First-principles data

crystal  space group  case  functional  result
rhombohedral Al2Ga2N7Sc3  #160  -  PET-OMat-S+D3(BJ) (machine-learned potential)  volume 10 Å³/atom
monoclinic SSeSn3Te  #5  C2 order with 71% unlike pairs  r²SCAN  energy relative to the Imm2 order -6.286 meV/atom
tetragonal In2NZr6  #123  -0.5% uniaxial strain along [110]  r²SCAN  density of states within about 0.2 eV of the Fermi level 0.930 states/eV per atom; energy relative to the unstrained cell 0.214 meV/atom; uniaxial stress, positive in tension -0.590 GPa
tetragonal Ba2Bi5In  #107  -  GGA-PBEsol  bulk modulus 37 GPa